Computed values

p(2×1)-O/Mo(110) (0.5 ML, threefold hollow), surface Mo atom (bonded to O and 10 Mo, and to C of the adsorbate; 1.1 Å below the adsorbate-free surface's top heavy atom; one of 3 alike) beside intact adsorbed C2H4, θ = 0.89 nm⁻² by r²SCAN ΔSCF on r²SCAN+rVV10 geometries (remark: a bond of the surface opens) => Mo 3d5/2 core-electron binding energy (CEBE) from E_F on a scale anchored to one measured line 228.08 eV, Mo 3d5/2 BE shift from the substrate signal 0.19 eV, initial-state component of the Mo 3d5/2 binding energy shift with respect to the substrate line 0.28 eV, final-state (screening) contribution to the Mo 3d5/2 binding energy shift from the substrate line -0.09 eV